amorphous Al3O3N, one triplet O2 molecule, at one cell's bottleneck, centred 1.4 Å from the nearest atom of the undisturbed glass, closest contact O to Al 2.03 Å
functional: r2SCAN on r2SCAN+rVV10 geometries
remark: not checked against measurements; a learned potential made the glass; bonds of the glass change; the search can miss sites where the gas takes an electron or reacts; for the intact gas, which may also react with the glass; the gas reacts beyond the saddle; the gas is partly an ion, which semilocal DFT favours; some of the gas's spin passes to the glass; another electronic state may be lower
barrier to diffusion (highest point of the easiest path through the glass, relative to the lowest site): 3.08 eV